DFT results

## ScCu$_6$Au$_6$ (#71)
r2SCAN results
smallest copper–copper separation d$_{min}$: 2.53 angstrom
closest Cu–Au contact distance: 2.64 angstrom
closest Sc–Au contact distance: 2.94 angstrom